| Formula | Symmetry | Theory | Elastic shear modulus [GPa] | Modulus of elasticity in tension [GPa] | Poisson ratio | Mass density [g cm⁻³] | B [GPa] | Universal elastic anisotropy (AU) |
|---|---|---|---|---|---|---|---|---|
| Ir3MnY2 | #194 | r2SCAN | 62.4 | 167 | 0.33 | 12.6 | 168 | 0.92 |
| CoFe6Ir | #123 | r2SCAN | 99.4 | 258 | 0.30 | 10.1 | 210 | 0.41 |